First-principles data

With DFT (r2SCAN), we obtain for Fe4Pt4Ni5 (space group I4/m) a lattice constant a of 9.423 Å, a lattice parameter c of 3.716 Å, a theoretical density of 13.05 g/cm^3, a mean nearest-neighbour distance of 2.490 Å and a mean bond length at the Fe site for 12-fold coordination of 2.615 Å.
With hybrid DFT (HSE06), we obtain for Cs substituting for Rb in RbKCuAs (space group P21/m) (1 in 8) a ΔE_sub of 0.05 eV.
Calculations on a neutral Te vacancy (site 2 of 2) in Sc2Te3 (space group C2/m) (30-atom cell) with DFT-PBEsol yield a mean density of states in a window of roughly ±0.4 eV centred on EF of 0.400 states/eV per atom.
With DFT (r2SCAN), we obtain for a neutral tantalum-on-cobalt antisite (Ta_Co) (next to 8 Co, 2 Nb, 1 Ta and 1 W) in TaNbWCo9 (space group Amm2) (cell size N_atoms = 24) a mean density of states in a window of roughly ±0.4 eV centred on EF of 0.781 states/eV per atom.